DFT results

Task: estimate the r²SCAN+rVV10//rev-vdW-DF2 result for atomic H adsorbed on Ru(0001) precovered with 1.3 dmbd per nm² (1.59 nm² cell, dmbd: 2,3-dimethylbutadiene) (remark: the same calculation in rev-vdW-DF2 missed its lab check on clean surfaces; the clean surface's cell may differ in width).
Answer: change in adsorption energy relative to the clean surface (positive = weaker binding) 0.05 eV

Task: estimate the rev-vdW-DF2 result for MoF6 adsorbed on Mo(110) already carrying 10.7 H adatoms per square nanometre (1.12 nm² cell) (remark: this method missed its lab check on clean surfaces; a bond is so stretched that an adsorbate may be little more than its pieces; an adsorbed state may be short-lived; a ligand has nearly left the adsorbed molecule; it binds differently on the clean surface).
Answer: change in adsorption energy relative to the clean surface (positive = weaker binding) 0.43 eV